First-principles data

[RPBE] Ge replacing Al at the (101)[010] STGB in θ-CuAl₂, 0.92 nm² per solute atom (remark: not checked against measurements; a lower structure of the clean boundary exists): impurity segregation energy at the most favourable site with respect to a substitutional lattice site in bulk CuAl₂ (negative = exothermic) = -0.01 eV
[RPBE] Mn in place of Al at the coincident-lattice interface between the Al-terminated (001) face of θ-CuAl₂ and the Ta-terminated (0001) face of WC-type TaN, 1.08 nm² of interface per solute atom, surface cell ratio 3:15, relative rotation 15°, residual TaN strain 0.1% / -3.7% (remark: not checked against measurements; an idealized interface, with no sites tried inside the TaN): impurity segregation energy at the most favourable site with respect to a substitutional lattice site in bulk CuAl₂ (negative = exothermic) = -0.38 eV